dried amorphous SiO2, with strained, exposed Si and 1.4 free OH per nm², surface O atom (bonded to Si, and to Xe of the adsorbate; 0.8 Å below the adsorbate-free surface's top heavy atom) beside reacted XeF2 (split into FXe (on O) and F (on Si)), coverage 0.69 per nm²
functional: HSE06 ΔSCF on r²SCAN+rVV10 geometries
remark: its lab check passed, but had no case like this; one small patch, and a learned potential made the glass; the surface is metastable, as it has a lower form; other products may be lower
O 1s binding energy (referenced to the vacuum level of the adsorbate-free surface, calibrated to one measured line): 537.41 eV
O 1s chemical shift referenced to the substrate's own O 1s line: -0.75 eV